Calculated properties

Formula  Space group  Functional  Remark  Enthalpy of formation [eV/atom]
Ti2Ta2W2C3  No. 12  r2SCAN-L  doubtful: it includes the strain energy of another functional's geometry  -0.56